DFT-r2SCAN run on LuMn6GaSn5 [P-6m2] finished: net magnetic moment μ = 0.00 Bohr magnetons per atom
vdW-DF-cx run on LaOI (lanthanum oxyiodide) [P4/nmm] finished: net magnetic moment μ = 0.00 Bohr magnetons per atom
r²SCAN+rVV10 run on WS3 [P21/m] finished: net magnetic moment μ = 0.00 Bohr magnetons per atom
r²SCAN+rVV10 run on TlSbO3 [P-3] finished: net magnetic moment μ = 0.00 Bohr magnetons per atom
DFT-r2SCAN run on Li4MgReO6 [C2] finished: net magnetic moment μ = 0.00 Bohr magnetons per atom
DFT-r2SCAN run on NaGdF4 (sodium gadolinium fluoride) [P3] (remark: the magnetic order is undecided) finished: net magnetic moment μ = 1.17 Bohr magnetons per atom
DFT-r2SCAN run on Li2AgBi [F-43m] finished: net magnetic moment μ = 0.00 Bohr magnetons per atom
DFT-r2SCAN run on LuMgPt [Pnma] finished: net magnetic moment μ = 0.00 Bohr magnetons per atom
r²SCAN+U run on FeTaO4 [P2/c] finished: net magnetic moment μ = 0.00 Bohr magnetons per atom
DFT-r2SCAN run on Ba2NbSbO6 [R3] finished: net magnetic moment μ = 0.00 Bohr magnetons per atom
DFT-r2SCAN run on RbBF4 (rubidium tetrafluoroborate) [P4/nbm] finished: net magnetic moment μ = 0.00 Bohr magnetons per atom
DFT-HSE06 run on Sc2(BO3)F3 [P321] finished: net magnetic moment μ = 0.00 Bohr magnetons per atom
DFT-PBE run on LiYGe [P-62m] finished: net magnetic moment μ = 0.00 Bohr magnetons per atom
DFT-r2SCAN run on AgCdGaSe3 [C2221] finished: net magnetic moment μ = 0.00 Bohr magnetons per atom
DFT-HSE06 run on Sr2NbMoO6 [P-1] finished: net magnetic moment μ = 0.00 Bohr magnetons per atom
r²SCAN+rVV10 run on Pb(OH)4 [Pc] finished: net magnetic moment μ = 0.00 Bohr magnetons per atom
DFT-r2SCAN run on LiTi2B5C [Amm2] finished: net magnetic moment μ = 0.00 Bohr magnetons per atom
r²SCAN+rVV10 run on Ag2CdS2 [I-42d] finished: net magnetic moment μ = 0.00 Bohr magnetons per atom
DFT-r2SCAN run on Sr2MnIrO6 [Cmc21] finished: net magnetic moment μ = 0.20 Bohr magnetons per atom
DFT-r2SCAN run on NaAgSe [P42/mmc] finished: net magnetic moment μ = 0.00 Bohr magnetons per atom
r²SCAN+U run on Tl2CuNiCl6 [I4/m] finished: net magnetic moment μ = 0.00 Bohr magnetons per atom
r²SCAN+U run on SrFeBO4 [P63] finished: net magnetic moment μ = 0.00 Bohr magnetons per atom
DFT-r2SCAN run on Ti4H5 [I41/amd] finished: net magnetic moment μ = 0.00 Bohr magnetons per atom
r²SCAN+rVV10 run on Rb2SnI4 [Cmce] finished: net magnetic moment μ = 0.00 Bohr magnetons per atom
r²SCAN+rVV10 run on Cu2Hg3S2Cl6 [P-1] finished: net magnetic moment μ = 0.00 Bohr magnetons per atom
DFT-r2SCAN run on CsGaTeSe [Immm] finished: net magnetic moment μ = 0.00 Bohr magnetons per atom
DFT-PBE run on TlI-type thallium chloride finished: net magnetic moment μ = 0.00 Bohr magnetons per atom
DFT-r2SCAN run on BaGd2PdO5 [P4/mbm] finished: net magnetic moment μ = 0.00 Bohr magnetons per atom
r²SCAN+rVV10 run on Tl2PbCl6 [P21/c] finished: net magnetic moment μ = 0.00 Bohr magnetons per atom
r²SCAN+rVV10 run on Sr2AgAuP2 [Pmma] finished: net magnetic moment μ = 0.00 Bohr magnetons per atom
r²SCAN+rVV10 run on K2CuGaCl6 [Fm-3m] finished: net magnetic moment μ = 0.00 Bohr magnetons per atom
DFT-PBE run on MoSi2-type OsAl2 finished: net magnetic moment μ = 0.00 Bohr magnetons per atom